First-principles data

tetragonal MnPtPd₂ (P4/mmm, tetragonal) by LDA -> electronic DOS in a window of about ±0.2 eV centered on the Fermi energy 1.045 states/eV per atom, spin polarization P close to the Fermi level 29.33 %, Hill shear modulus 86.24 GPa, isotropic Young's modulus in the Voigt–Reuss–Hill (VRH) scheme 229.5 GPa, elastic constant C11 296.0 GPa, elastic constant C12 182.5 GPa
monoclinic Cs₄CuHgAs₂ (C2/m, monoclinic) by PBEsol -> electronic DOS in a window of about ±0.2 eV centered on the Fermi energy 0.515 states/eV per atom